DFT results

According to HSE06 on r2SCAN geometries, an O atom (bonded to 2 Ga and 1 Zn; 2.87 Å from the defect) at interstitial H (charge +1; as a hydroxyl; nearest metals Ga at 2.4 Å, Ga at 2.5 Å, Zn at 2.5 Å, Ga at 2.6 Å and Ga at 3.4 Å) in amorphous Ga-Zn oxide (Ga:Zn = 2:1) (remark: such values missed their lab check; a learned potential made the glass; includes a lasting rearrangement of the glass) has a ¹⁷O QCC (C_Q) of 5.90 MHz.

At the DFT (r2SCAN) level, an O atom (bonded to 4 Zn; 3.10 Å from the defect) at interstitial H (charge -1; as a hydroxyl; nearest metals Zn at 2.3 Å, In at 2.4 Å, Zn at 2.5 Å, Zn at 2.6 Å and In at 3.1 Å) in amorphous In-Zn oxide (In:Zn = 1:2) (remark: such values missed their lab check; a learned potential made the glass; it may ionize in a larger cell; metals trap two of the electrons, and in HSE06 such forms are almost never as stable as charge +1; includes a lasting rearrangement of the glass) shows a ¹⁷O QCC (C_Q) of -2.68 MHz and a η$_{Q}$ of 0.24.

At the HSE06 on r2SCAN geometries level, an O atom (bonded to 2 Ga and 1 Zn; 3.10 Å from the defect) at an O vacancy (charge 0; the missing O was bonded to 3 Ga; nearest metals Ga at 1.5 Å, Ga at 1.6 Å, Ga at 2.6 Å, Ga at 3.5 Å and Zn at 3.5 Å) in amorphous indium gallium zinc oxide with an atomic ratio of In:Ga:Zn = 1:4:1 (remark: such values missed their lab check; a learned potential made the glass) shows a ¹⁷O QCC (C_Q) of 4.48 MHz.

According to LAK on r2SCAN geometries, an O atom (bonded to 2 Ga and 2 Zn; 3.43 Å from the defect) at interstitial H (charge -1; as a hydroxyl; nearest metals Zn at 2.4 Å, Ga at 2.4 Å, In at 2.7 Å, Zn at 2.8 Å and Zn at 2.8 Å) in amorphous In-Ga-Zn oxide (In:Ga:Zn = 1:3:2) (remark: such values missed their lab check; a learned potential made the glass; metals trap two of the electrons, and in HSE06 such forms are almost never as stable as charge +1; the sign means little, as η is near 1) has a ¹⁷O QCC (C_Q) of 1.77 MHz.

According to HSE06 on r2SCAN geometries, an O atom (bonded to 3 Ga and 1 Zn; to 2 Ga and 1 Zn without the defect; 2.32 Å from the defect) at an O vacancy holding one H (charge -1; as H on metal; the missing O was bonded to 3 Ga; nearest metals Ga at 1.8 Å, Ga at 1.8 Å, Ga at 2.5 Å, Ga at 3.4 Å and Ga at 3.7 Å) in amorphous Ga-Zn oxide (Ga:Zn = 5:1) (remark: such values missed their lab check; a learned potential made the glass; metals trap two of the electrons) has a ¹⁷O QCC (C_Q) of 2.00 MHz.

According to LAK on r2SCAN geometries, an O atom (bonded to 1 In and 3 Ga; 3.16 Å from the defect) at an O vacancy (charge 0; the missing O was bonded to 3 In and 1 Ga; nearest metals Ga at 1.6 Å, In at 2.1 Å, In at 2.3 Å, In at 2.6 Å and In at 3.2 Å) in a-InGaO (In:Ga = 1:1) (remark: such values missed their lab check; a learned potential made the glass) has a ¹⁷O QCC (C_Q) of -1.56 MHz.

At the r2SCAN with semicore states level, an O atom (bonded to 4 Zn at 1.93 to 2.03 Å) in a-InZnO (In:Zn = 1:5) (non-defective cell, melt-quench realization 6) (remark: such values missed their lab check; a learned potential made the glass) shows a ¹⁷O QCC (C_Q) of 3.15 MHz.

According to r2SCAN with semicore states, an O atom (bonded to 2 In, 1 Ga and 1 Zn at 1.87 to 2.45 Å) in amorphous indium gallium zinc oxide with an atomic ratio of In:Ga:Zn = 3:1:1 (non-defective cell, melt-quench realization 8) (remark: such values missed their lab check; a learned potential made the glass) has a ¹⁷O QCC (C_Q) of -4.15 MHz.

At the DFT (r2SCAN) level, an O atom (bonded to 3 In; 3.51 Å from the defect) at an O vacancy holding one H (charge -1; as H on metal; the missing O was bonded to 3 In and 1 Zn; nearest metals In at 2.0 Å, In at 2.0 Å, Zn at 2.3 Å, In at 2.7 Å and Zn at 3.2 Å) in amorphous indium gallium zinc oxide with an atomic ratio of In:Ga:Zn = 4:2:3 (remark: such values missed their lab check; a learned potential made the glass; it may ionize in a larger cell; metals trap two of the electrons, and in HSE06 such forms are almost never as stable as charge +1) shows a ¹⁷O QCC (C_Q) of 3.98 MHz and a η$_{Q}$ of 0.27.

At the HSE06 on r2SCAN geometries level, an O atom (bonded to 2 In and 2 Ga; 2.92 Å from the defect) at interstitial H (charge -1; as H on metal; nearest metals Ga at 1.6 Å, In at 2.5 Å, Ga at 2.7 Å, Ga at 2.8 Å and In at 3.5 Å) in a-InGaO (In:Ga = 1:2) (remark: such values missed their lab check; a learned potential made the glass; usually not the lowest form at this charge; includes a lasting rearrangement of the glass) shows a ¹⁷O QCC (C_Q) of 4.03 MHz.

At the DFT (r2SCAN) level, an O atom (bonded to 2 In and 2 Zn; to 2 In and 1 Zn without the defect; 2.73 Å from the defect) at interstitial H (charge -1; as a hydroxyl; nearest metals Zn at 2.6 Å, Zn at 2.6 Å, In at 2.6 Å, In at 2.8 Å and In at 2.8 Å) in amorphous indium gallium zinc oxide with an atomic ratio of In:Ga:Zn = 2:1:3 (remark: such values missed their lab check; a learned potential made the glass; it may ionize in a larger cell; metals trap two of the electrons, and in HSE06 such forms are almost never as stable as charge +1; includes a lasting rearrangement of the glass) shows a ¹⁷O QCC (C_Q) of -2.80 MHz and a η$_{Q}$ of 0.37.

At the LAK on r2SCAN geometries level, an O atom (bonded to 1 In and 2 Ga at 1.91 to 2.26 Å) in amorphous indium gallium zinc oxide with an atomic ratio of In:Ga:Zn = 3:2:1 (non-defective cell, melt-quench realization 8) (remark: such values missed their lab check; a learned potential made the glass) shows a ¹⁷O QCC (C_Q) of 5.38 MHz.

At the LAK on r2SCAN geometries level, an O atom (bonded to 3 In and 1 Ga; 2.72 Å from the defect) at interstitial H (charge +1; as a hydroxyl; nearest metals Ga at 2.5 Å, Zn at 2.6 Å, Zn at 2.8 Å, In at 2.9 Å and In at 2.9 Å) in amorphous indium gallium zinc oxide with an atomic ratio of In:Ga:Zn = 2:3:1 (remark: such values missed their lab check; a learned potential made the glass) shows a ¹⁷O QCC (C_Q) of 0.64 MHz.

According to DFT (r2SCAN), an O atom (bonded to 3 In and 1 Ga; 3.54 Å from the defect) at interstitial H (charge -1; as a hydroxyl; nearest metals Ga at 2.4 Å, In at 2.5 Å, In at 2.6 Å, In at 2.6 Å and In at 2.9 Å) in a-InGaO (In:Ga = 2:1) (remark: such values missed their lab check; a learned potential made the glass; it may ionize in a larger cell; metals trap two of the electrons, and in HSE06 such forms are almost never as stable as charge +1) has a ¹⁷O QCC (C_Q) of 3.14 MHz and a η$_{Q}$ of 0.55.

According to HSE06 on r2SCAN geometries, an O atom (bonded to 4 Zn; 3.40 Å from the defect) at interstitial H (charge -1; as a hydroxyl; nearest metals Zn at 2.3 Å, Zn at 2.7 Å, Zn at 2.7 Å, Ga at 2.8 Å and In at 2.8 Å) in amorphous indium gallium zinc oxide with an atomic ratio of In:Ga:Zn = 1:1:4 (remark: such values missed their lab check; a learned potential made the glass; metals trap two of the electrons, and in HSE06 such forms are almost never as stable as charge +1; includes a lasting rearrangement of the glass) has a ¹⁷O QCC (C_Q) of 2.05 MHz.

According to LAK on r2SCAN geometries, an O atom (bonded to 4 Zn at 1.96 to 2.06 Å) (the lower in coupling of 2 such) in a-GaZnO (Ga:Zn = 1:5) (non-defective cell, melt-quench realization 5) (remark: such values missed their lab check; a learned potential made the glass) has a ¹⁷O QCC (C_Q) of 1.98 MHz.

At the HSE06 on r2SCAN geometries level, an O atom (bonded to 2 Ga and 1 Zn; 2.87 Å from the defect) at an O vacancy holding two H (charge 0; as two H on metals; the missing O was bonded to 2 Ga and 1 Zn; nearest metals Ga at 1.7 Å, Ga at 2.9 Å, Ga at 3.1 Å, Zn at 3.6 Å and Ga at 3.7 Å) in a-GaZnO (Ga:Zn = 1:1) (remark: such values missed their lab check; a learned potential made the glass; includes a lasting rearrangement of the glass; the sign means little, as η is near 1) shows a ¹⁷O QCC (C_Q) of 4.18 MHz.

According to LAK on r2SCAN geometries, an O atom (bonded to 1 Ga and 2 Zn; 2.96 Å from the defect) at interstitial H (charge -1; as H on metal; nearest metals Zn at 1.6 Å, Zn at 1.7 Å, Zn at 2.3 Å, Zn at 2.5 Å and Ga at 2.9 Å) in amorphous Ga-Zn oxide (Ga:Zn = 1:2) (remark: such values missed their lab check; a learned potential made the glass; usually not the lowest form at this charge) has a ¹⁷O QCC (C_Q) of 3.27 MHz.

At the r2SCAN with semicore states level, an O atom (bonded to 2 In, 1 Ga and 1 Zn at 1.99 to 2.17 Å) in amorphous indium gallium zinc oxide with an atomic ratio of In:Ga:Zn = 4:1:1 (non-defective cell, melt-quench realization 5) (remark: such values missed their lab check; a learned potential made the glass; the sign means little, as η is near 1) shows a ¹⁷O QCC (C_Q) of -1.99 MHz.

According to DFT (r2SCAN), an O atom (neighbours In at 2.13 Å (which has 6 O), In at 2.17 Å (6 O), In at 2.17 Å (5 O); 2.62 Å from the defect) at an O vacancy holding two H (charge 0; as two H on metals; the missing O was bonded to 2 In and 2 Zn; nearest metals Zn at 2.1 Å, In at 2.3 Å, In at 2.5 Å, In at 3.0 Å and Zn at 3.3 Å) in amorphous In-Zn oxide (In:Zn = 2:1) (remark: such values missed their lab check; a learned potential made the glass; includes a lasting rearrangement of the glass) has a ¹⁷O QCC (C_Q) of 2.71 MHz and a η$_{Q}$ of 0.56.

According to LAK on r2SCAN geometries, an O atom (bonded to 2 In and 1 Zn; 3.55 Å from the defect) at an O vacancy with one H 4.1 Å away (charge -1; as H on metal; the missing O was bonded to 2 In and 2 Zn; the metals nearest to the vacant site are Zn at 1.6 Å, In at 1.8 Å, In at 2.5 Å, In at 3.1 Å and Zn at 3.3 Å) in a-InZnO (In:Zn = 1:1) (remark: such values missed their lab check; a learned potential made the glass; metals trap two of the electrons, and in HSE06 such forms are almost never as stable as charge +1) has a ¹⁷O QCC (C_Q) of 4.19 MHz.

At the HSE06 on r2SCAN geometries level, an O atom (bonded to 1 Ga and 3 Zn; 3.02 Å from the defect) at an O vacancy (charge 0; the missing O was bonded to 2 Ga and 1 Zn; nearest metals Zn at 1.5 Å, Ga at 1.8 Å, Ga at 2.1 Å, Zn at 3.1 Å and Zn at 3.3 Å) in amorphous indium gallium zinc oxide with an atomic ratio of In:Ga:Zn = 1:1:2 (remark: such values missed their lab check; a learned potential made the glass; includes a lasting rearrangement of the glass) shows a ¹⁷O QCC (C_Q) of 3.25 MHz.

According to r2SCAN with semicore states, an O atom (bonded to 2 In and 2 Zn at 1.91 to 2.33 Å) in amorphous indium gallium zinc oxide with an atomic ratio of In:Ga:Zn = 2:1:1 (non-defective cell, melt-quench realization 8) (remark: such values missed their lab check; a learned potential made the glass) has a ¹⁷O QCC (C_Q) of 3.19 MHz.

At the DFT (r2SCAN) level, an O atom (bonded to 2 In and 2 Zn; 3.73 Å from the defect) at interstitial H (charge -1; as H on metal; nearest metals Zn at 1.6 Å, Zn at 2.4 Å, Zn at 2.4 Å, Zn at 2.7 Å and Zn at 3.2 Å) in a-InZnO (In:Zn = 1:3) (remark: such values missed their lab check; a learned potential made the glass; usually not the lowest form at this charge; includes a lasting rearrangement of the glass) shows a ¹⁷O QCC (C_Q) of -2.41 MHz and a η$_{Q}$ of 0.26.

At the LAK on r2SCAN geometries level, an O atom (bonded to 3 In and 1 Zn at 2.04 to 2.20 Å) in a-InZnO (In:Zn = 5:1) (non-defective cell, melt-quench realization 5) (remark: such values missed their lab check; a learned potential made the glass) shows a ¹⁷O QCC (C_Q) of 1.67 MHz.

At the DFT (r2SCAN) level, an O atom (neighbours Ga at 1.93 Å (which has 3 O), In at 2.06 Å (5 O), In at 2.08 Å (4 O); 2.99 Å from the defect) at an O vacancy (charge 0; the missing O was bonded to 1 In, 1 Ga and 1 Zn; nearest metals Ga at 1.7 Å, Zn at 1.8 Å, Zn at 2.6 Å, In at 2.9 Å and Ga at 3.7 Å) in amorphous indium gallium zinc oxide with an atomic ratio of In:Ga:Zn = 2:1:2 (remark: such values missed their lab check; a learned potential made the glass) shows a ¹⁷O QCC (C_Q) of 5.44 MHz and a η$_{Q}$ of 0.23.

At the LAK on r2SCAN geometries level, an O atom (bonded to 2 Ga and 1 Zn; to 3 Ga without the defect; 2.60 Å from the defect) at an O vacancy with one H 2.4 Å away (charge -1; as H on metal; the missing O was bonded to 3 Ga; the metals nearest to the vacant site are Ga at 1.4 Å, Zn at 2.0 Å, Ga at 2.3 Å, Zn at 3.0 Å and Ga at 3.2 Å) in amorphous indium gallium zinc oxide with an atomic ratio of In:Ga:Zn = 1:2:1 (remark: such values missed their lab check; a learned potential made the glass; metals trap two of the electrons, and in HSE06 such forms are almost never as stable as charge +1) shows a ¹⁷O QCC (C_Q) of 4.18 MHz.

At the DFT (r2SCAN) level, an O atom (bonded to 3 Ga; 3.27 Å from the defect) at interstitial H (charge +1; as a hydroxyl; nearest metals Ga at 2.5 Å, Ga at 2.5 Å, Ga at 2.8 Å, Ga at 2.9 Å and Ga at 3.2 Å) in Ga$_{2}$O$_{3}$ (amorphous) (remark: such values missed their lab check; a learned potential made the glass; includes a lasting rearrangement of the glass) shows a ¹⁷O QCC (C_Q) of -5.01 MHz and a η$_{Q}$ of 0.70.

At the LAK on r2SCAN geometries level, an O atom (bonded to 3 In at 2.03 to 2.09 Å) in In$_{2}$O$_{3}$ (amorphous) (non-defective cell, melt-quench realization 7) (remark: such values missed their lab check; a learned potential made the glass; the sign means little, as η is near 1) shows a ¹⁷O QCC (C_Q) of 4.17 MHz.

At the HSE06 on r2SCAN geometries level, an O atom (bonded to 2 In and 1 Ga; 2.88 Å from the defect) at an O vacancy (charge 0; the missing O was bonded to 2 In, 1 Ga and 1 Zn; nearest metals In at 1.7 Å, In at 1.9 Å, Zn at 2.6 Å, Ga at 3.2 Å and Ga at 3.3 Å) in amorphous In-Ga-Zn oxide (In:Ga:Zn = 5:1:3) (remark: such values missed their lab check; a learned potential made the glass) shows a ¹⁷O QCC (C_Q) of 5.33 MHz.

At the r2SCAN with semicore states level, an O atom (bonded to 2 In and 1 Ga at 1.86 to 2.13 Å) in amorphous In-Ga oxide (In:Ga = 1:5) (defect-free, quenched sample 8) (remark: such values missed their lab check; a learned potential made the glass) shows a ¹⁷O QCC (C_Q) of 5.23 MHz.

At the LAK on r2SCAN geometries level, an O atom (neighbours In at 2.09 Å (which has 5 O), In at 2.15 Å (6 O), In at 2.15 Å (6 O); 3.99 Å from the defect) at interstitial H (charge -1; as H on metal; nearest metals Ga at 1.6 Å, Ga at 2.9 Å, In at 2.9 Å, In at 3.0 Å and Ga at 3.2 Å) in a-InGaO (In:Ga = 3:1) (remark: such values missed their lab check; a learned potential made the glass; usually not the lowest form at this charge) shows a ¹⁷O QCC (C_Q) of 0.92 MHz and a η$_{Q}$ of 0.67.